Computed values

chlorinated rutile TiO2(110), with 2.6 terminal Cl and 2.6 bridging Cl per nm², recoil ejection of TiCl from the surface, 23.34 eV of recoil energy imparted along the outward normal to the entire TiCl moiety, attached via 5 Ti–O bonds with its Ti lying 2.21 Å beneath the topmost atom, 1.15 nm² simulation cell, 0 K, single run; r2SCAN molecular dynamics; kinetic energy of TiCl along the surface normal at t = 7.38 fs 22.13 eV; kinetic energy of TiCl along the surface normal at t = 14.93 fs 18.79 eV; kinetic energy of TiCl along the surface normal at t = 22.81 fs 14.55 eV; kinetic energy of TiCl along the surface normal at t = 31.3 fs 11.03 eV; kinetic energy of TiCl along the surface normal at t = 42.47 fs 7.72 eV; kinetic energy of TiCl along the surface normal at t = 56.11 fs 5.20 eV